DFT results

formula; space group; case; functional; cohesive energy (Ec) [eV atom⁻¹]; experiment
Ba₂BiFeS₅; Pnma; -; r²SCAN; 4.29; -
Ba₂GdInTe₅; Cmc2₁; -; r²SCAN; 3.99; -
zinc-blende InSb; F-43m; -; r2SCAN+rVV10; 2.92; cohesive energy = 128 kcal/mol, or 2.78 eV per atom (four-coordinate structure)
Pt5Se4; P21/c; on the r2SCAN structure; RPA; 4.49; -
scheelite-type NaIO4; I41/a; -; r²SCAN; 2.97; -
rock-salt sodium bromide; -; after r2SCAN+rVV10 structural relaxation; RPA; 2.97; cohesive energy = 581 kJ/mol (heats of formation)
H3PO4; P21/c; -; r2SCAN+rVV10; 4.38; cohesive energy = 3243.3 kJ/mol (298 K)
Zr₅Ge₃; P6₃/mcm; -; r²SCAN; 5.88; -
tetragonal trinickel phosphide; -; -; r²SCAN; 4.77; -
C40 tantalum disilicide; -; -; r2SCAN+rVV10; 6.48; -
YNiC₂; Amm2; -; r2SCAN+rVV10; 6.62; -
L12 FeNi3; Pm-3m; -; r²SCAN; 4.77; -
copper diphosphide; P2₁/c; -; r2SCAN+rVV10; 3.91; -
orthorhombic GeS2; Fdd2; -; r²SCAN; 3.64; GeS2 (phase not stated): cohesive energy = 3.63 eV per atom (heats of formation)
ilmenite NaBiO3; R-3; -; r2SCAN+rVV10; 3.77; -
natisite-type Li₂TiGeO₅; -; -; r2SCAN+rVV10; 5.51; -